Simulation summary

Crystal	System	Method	Remark	Result
SiH₄* dissociation to SiH₃* + H* on Cl/Mo(321) with 7.2 Cl atoms/nm²	surface cell area 1.11 nm²	harmonic transition-state theory on RPBE//rev-vdW-DF2	-	log₁₀(k_−1/s⁻¹), reverse step, per site with θ = 1 for each reacting adsorbate, T = 300 °C -0.1; log10 of the reactive sticking coefficient at 300 °C, neglecting site blocking by the layer -5.1
reaction HfCpCl* → Hf(Cp)* + Cl* on Si-terminated HfSi(210) (axes b < c < a)	-	harmonic transition-state theory on rev-vdW-DF2	this method missed its lab check on barriers; a lower minimum than the products' lies just after the saddle	log₁₀(k_−1/s⁻¹), reverse step, per site with θ = 1 for each reacting adsorbate, T = 300 °C 9.9
Si₃H₈* ⟶ SiH₃SiH₂SiH₂* + H* on a 6.3 nm⁻² Cl-precovered, Si-terminated PtSi(011) surface (b < a < c)	surface cell area 1.58 nm²	harmonic transition-state theory on RPBE//rev-vdW-DF2	the surface itself rearranges	log₁₀(k_−1/s⁻¹), reverse step, per site with θ = 1 for each reacting adsorbate, T = 300 °C 6.6; log10 of the reactive sticking coefficient at 300 °C, neglecting site blocking by the layer -24.1
N₂O* dissociation into N₂* + O* on the Rh(111) surface at an acac coverage of 1.9 nm⁻²	1.57 nm² cell, acac: acetylacetonate	harmonic transition-state theory on RPBE//rev-vdW-DF2	-	log₁₀(k_−1/s⁻¹), reverse step, per site with θ = 1 for each reacting adsorbate, T = 300 °C -10.1; log10 of the reactive sticking coefficient at 300 °C, neglecting site blocking by the layer -7.6
the reaction SiH3OC(CH3)(CHC(CH3)(O))* → SiH2OC(CH3)(CHC(CH3)(O))* + H* on Ni/Si-terminated NiSi(010) (axes b < a < c)	-	harmonic transition-state theory on RPBE//rev-vdW-DF2	the barrier may be too low, as DFT didn't follow the whole path	log₁₀(k_−1/s⁻¹), reverse step, per site with θ = 1 for each reacting adsorbate, T = 300 °C 5.9; log10 of the reactive sticking probability at 300 °C -0.4
SiHCl₃* → SiHCl₂* + Cl* on Si-terminated C54-TiSi₂(111) with preadsorbed CH₃CH(CH₃)O at 4.4 nm⁻²	surface cell area 1.36 nm²	harmonic transition-state theory on optB88-vdW//rev-vdW-DF2	the same calculation in rev-vdW-DF2 missed its lab check on clean surfaces' barriers; the surface itself rearranges; the layer rearranges into a higher form than its reference, and a lower one may exist; an adsorbed state may be short-lived; the layer has a lower arrangement that the search missed; counts from the reactant's rearranged layer; the search may have missed a lower arrangement of the layer; the barrier may be too low, as DFT didn't follow the whole path; a lower path may have been missed	log₁₀(k_−1/s⁻¹), reverse step, per site with θ = 1 for each reacting adsorbate, T = 300 °C 5.9
the reaction SiH3CH3* → SiH2CH3* + H* on Si-terminated CoSi2(111) precovered with 6.3 CH2CHCH2 per nm²	1.12 nm² cell	harmonic transition-state theory on rev-vdW-DF2	this method missed its lab check on clean surfaces' barriers; the surface itself rearranges; the layer rearranges into a higher form than its reference, and a lower one may exist; the search may have missed a lower arrangement of the layer; no saddle was found on the path	log₁₀(k_−1/s⁻¹), reverse step, per site with θ = 1 for each reacting adsorbate, T = 300 °C 1.0
the reaction O3* → O2* + O* on Ru(10-15) precovered with 2.4 Me-amd per nm²	1.69 nm² cell, Me-amd: N,N'-dimethylacetamidinate	harmonic transition-state theory on rev-vdW-DF2	this method missed its lab check on clean surfaces' barriers; an adsorbed state may be short-lived; it may split as it lands; no saddle, as the path falls straight to the products; may be too fast, as any rise to the separated fragments isn't counted; a reactant or product has no intact minimum	log₁₀(k_−1/s⁻¹), reverse step, per site with θ = 1 for each reacting adsorbate, T = 300 °C -13.7
elementary step SiH₂I₂(ads) → SiHI₂(ads) + H(ads) on PF₃-precovered (2.9 nm⁻²) δ-Ni₂Si(100) with Ni termination, indexed in the b < a < c setting	surface cell area 1.05 nm²	harmonic transition-state theory on r2SCAN+rVV10//rev-vdW-DF2	the same calculation in rev-vdW-DF2 missed its lab check on clean surfaces' barriers; the layer rearranges into a higher form than its reference, and a lower one may exist	log₁₀(k_−1/s⁻¹), reverse step, per site with θ = 1 for each reacting adsorbate, T = 300 °C 10.0; log10 of the reactive sticking coefficient at 300 °C, neglecting site blocking by the layer 0.0
loss of one O atom from adsorbed HCHO to the Ir(111) surface, leaving CH₂* and O*, at a PF₃ precoverage of 2.9 per nm²	surface cell area 1.03 nm²	harmonic transition-state theory on RPBE//rev-vdW-DF2	an adsorbed state may be short-lived	log₁₀(k_−1/s⁻¹), reverse step, per site with θ = 1 for each reacting adsorbate, T = 300 °C 3.1
adsorbed CH₂CHCH₂ → adsorbed CH₂CHCH + adsorbed H on θ-CuAl₂(101) with Al/Cu termination	-	harmonic transition-state theory on RPBE//rev-vdW-DF2	-	log₁₀(k_−1/s⁻¹), reverse step, per site with θ = 1 for each reacting adsorbate, T = 300 °C 4.7